DFT results

Mg₂AsI [R3m, rhombohedral]
functional: DFT (PBEsol)
V/N: 31.2 Å³ per atom